Simulation summary

| formula | symmetry | theory | remark | Ca3NbO4–Sr3NbO4 mixing energy (Pm-3m endmembers as reference) [meV atom⁻¹] |
|---|---|---|---|---|
| strontium calcium niobium oxide Sr5CaNb2O8 | No. 139 | r2SCAN | doubtful: the cell and its end members may not have kept one structure | 11.10 |